NbNi3 (P63/mmc) / MGGAC / density of states N(E) averaged over approximately E_F ± 0.4 eV: 0.573 states/eV per atom